Computed values

Task: estimate the r2SCAN meta-GGA result for monoclinic Y₂Sc₃S₇ (C2/m, no. 12).
Answer: heat of formation -2.3 eV atom⁻¹

Q: What does r2SCAN meta-GGA give for orthorhombic Sr₃NiZn₂ (Pnma, no. 62)?
A: The heat of formation is -0.1 eV atom⁻¹.

Q: What does r2SCAN+rVV10 give for rhombohedral Na₄Np₃PuTe₈ (R3̄m, no. 166)?
A: The heat of formation is -1.4 eV atom⁻¹.

Q: What does r2SCAN meta-GGA give for tetragonal Y₅Rh₂Zn (I4/mcm, no. 140)?
A: The heat of formation is -0.6 eV atom⁻¹.

Task: estimate the r2SCAN meta-GGA result for tetragonal CuAg₄Au₄ (I4/mmm, no. 139).
Answer: heat of formation 0.0 eV atom⁻¹

Q: What does r2SCAN meta-GGA give for rhombohedral AgCd₂PuO₆ (R3, no. 146)?
A: The heat of formation is -1.6 eV atom⁻¹.

Q: What does r2SCAN+U give for monoclinic Na₂NpMoO₆ (P2₁/c, no. 14)?
A: The heat of formation is -2.4 eV atom⁻¹.

Q: What does r2SCAN+rVV10 give for monoclinic Ba₆AsTe₂Cl₃ (C2/m, no. 12)?
A: The heat of formation is -2.1 eV atom⁻¹.

Q: What does r2SCAN+U give for triclinic Fe₆O₇F₅ (P1, no. 1)?
A: The heat of formation is -1.9 eV atom⁻¹.

Task: estimate the r2SCAN meta-GGA result for cubic ErCu₄Cd (F4̄3m, no. 216).
Answer: heat of formation -0.3 eV atom⁻¹

Q: What does r2SCAN meta-GGA give for monoclinic Na₂(SH)I (P2₁/m, no. 11)?
A: The heat of formation is -1.1 eV atom⁻¹.

Task: estimate the r2SCAN+rVV10 result for monoclinic Cs₃NaAg₂Bi₂ (Pm, no. 6).
Answer: heat of formation -0.4 eV atom⁻¹

Q: What does r2SCAN meta-GGA give for CoBe4Ga (F-43m)?
A: The heat of formation is -0.2 eV atom⁻¹.

Q: What does r2SCAN meta-GGA give for hexagonal SrPdZn (P6₃/mmc, no. 194)?
A: The heat of formation is -0.6 eV atom⁻¹.

Q: What does r2SCAN meta-GGA give for Sr3Ir4Zn2 (C2/m)?
A: The heat of formation is -0.3 eV atom⁻¹.

Task: estimate the r2SCAN meta-GGA result for FeBON (Pmc21).
Answer: heat of formation -1.1 eV atom⁻¹

Q: What does r2SCAN+rVV10 give for orthorhombic RbAgCdS₂ (Cmme, no. 67)?
A: The heat of formation is -0.8 eV atom⁻¹.

Task: estimate the r2SCAN meta-GGA result for orthorhombic Rb₂SbF₅ (Cmcm, no. 63).
Answer: heat of formation -2.8 eV atom⁻¹

Task: estimate the r2SCAN meta-GGA result for cubic ScPdZn₄ (F4̄3m, no. 216).
Answer: heat of formation -0.4 eV atom⁻¹

Q: What does r2SCAN+rVV10 give for orthorhombic Tl₂BaPaCl₈ (Pmmm, no. 47)?
A: The heat of formation is -2.1 eV atom⁻¹.

Task: estimate the r2SCAN meta-GGA result for Nb14FeIr (P4/mmm).
Answer: heat of formation -0.1 eV atom⁻¹

Q: What does r2SCAN+rVV10 give for PaPo2 (Immm)?
A: The heat of formation is -0.7 eV atom⁻¹.

Q: What does r2SCAN+U give for Ba4ScPu3O12 (C2/m)?
A: The heat of formation is -3.4 eV atom⁻¹.

Task: estimate the r2SCAN+rVV10 result for monoclinic K₂Ce₂PuS₆ (C2/m, no. 12).
Answer: heat of formation -2.0 eV atom⁻¹